DFT results

K2SrNiN6O12 (space group Fm-3), neutral Sr-on-K antisite, 44-atom cell by DFT (r2SCAN) -> largest single-site spin moment (m_max) 1.470 Bohr magnetons
NiCo (space group P2/m) by DFT-PBEsol -> near-Fermi-level density of states (DOS, window half-width ≈ 0.4 eV) 1.152 states/eV per atom, electron spin polarization in an energy window around EF -64.57 %, largest single-site spin moment (m_max) 1.699 Bohr magnetons; vs experiment: NiCo (Fm-3m): ordered moment 1.8 μB (for Co, neutron diffraction)
ordered Sr2SnSb0.5P1.5 (space group Cm, No. 8) by DFT (r2SCAN) -> conduction-band effective mass 0.38 m_0
Nb2Al (space group I4/mcm, No. 140) by hybrid DFT (HSE06) -> near-Fermi-level density of states (DOS, window half-width ≈ 0.4 eV) 0.528 states/eV per atom
Sc3Zn4Al2 (space group C2/m, No. 12) by BLYP -> near-Fermi-level density of states (DOS, window half-width ≈ 0.2 eV) 0.685 states/eV per atom
AgAlSiTe4 (space group I-4, No. 82) by r2SCAN+D3(BJ) -> conduction-band effective mass 0.49 m_0
Hf4RhCu (space group P4/mmm, No. 123) by PET-OMAD-S (machine-learned potential) -> bulk elastic modulus 128 GPa
WRu3CoSi5 (110) (space group P4mm, No. 99), 8.2 Å film by HISS -> calculated band gap 0.00 eV
RbKAuSb (space group P21/m, No. 11), neutral missing K atom, 32-atom cell by DFT (r2SCAN) -> total magnetic moment per cell 1 Bohr magnetons
PtAg5, (10-10) surface slab, about 13 Å thick ({11-20} on the underlying hexagonal axes) by DFT (r2SCAN) -> near-Fermi-level density of states (DOS, window half-width ≈ 0.2 eV) 0.263 states/eV per atom
IrCo2Cu2Al5 (space group C2/m) by DFT (r2SCAN) -> shortest interatomic distance 2.389 Å
Pt2Ni8Ga (110) (space group C2/m, No. 12), 6.9 Å film by DFT (r2SCAN) -> work function φ 4.71 eV
In3PSb2 (space group Cm), (010) surface, 6.7 Å film by DFT-PBEsol -> surface energy 0.52 J m⁻²
Zr2Si (space group I4/mcm, No. 140) by DFT (LDA) -> near-Fermi-level density of states (DOS, window half-width ≈ 0.4 eV) 0.620 states/eV per atom
In3AlN3As (space group Pm, No. 6), C replacing As, 1 in 4 by DFT (LDA) (remark: doubtful: it includes the strain energy of another functional's geometry) -> energy of substitution 0.50 eV
Zn6SeTe5 (space group Pmm2, No. 25), Cd replacing Zn (site 1 of 4), 1 in 12 by vdW-DF-cx (remark: doubtful: it includes the strain energy of another functional's geometry) -> energy of substitution -0.04 eV
ordered Ba0.75Sr0.25 (space group P-6m2, No. 187) by HSEsol -> near-Fermi-level density of states (DOS, window half-width ≈ 0.2 eV) 1.257 states/eV per atom, average vF 2.323 10⁵ m/s
stannite Cu2HgSnSe4 (space group I-42m), B substituting for Sn, 1 in 4 by r2SCAN+D3(BJ) (remark: doubtful: it includes the strain energy of another functional's geometry) -> energy of substitution 1.26 eV
MgHg2STe2 (space group P1, No. 1) by hybrid DFT (HSE06) -> shear modulus (VRH average) 15.71 GPa, Young's modulus E in the Hill approximation 42.07 GPa, Poisson's ratio (Voigt–Reuss–Hill average) 0.339, isotropic aggregate VP 3.196 km s⁻¹, polycrystalline transverse sound velocity 1.577 km s⁻¹, Debye characteristic temperature from elastic data 167.4 K
Cs2PtHgBr6 (space group I4/mmm), (100) surface, 15.6 Å film by DFT (r2SCAN) -> E_vac − E_CBM 4.58 eV
Co4Ni2Cu (space group P3m1) by DFT-PBEsol -> near-Fermi-level density of states (DOS, window half-width ≈ 0.4 eV) 1.002 states/eV per atom, electron spin polarization in an energy window around EF -55.74 %, largest single-site spin moment (m_max) 1.702 Bohr magnetons
6R-TaS2, Sn replacing Ta (site 2 of 2), 1 in 8 by OFR2 (remark: doubtful: it includes the strain energy of another functional's geometry) -> energy of substitution 4.10 eV
Ge2TeS2 (space group Cc, No. 9) by DFT (r2SCAN) -> lattice constant a 9.310 Å, unit cell dimension b 14.86 Å, unit-cell parameter c 6.809 Å
VW2 (space group I4/mmm), (001) surface, 4.6 Å film by r2SCAN+rVV10+SOC -> work function φ 3.89 eV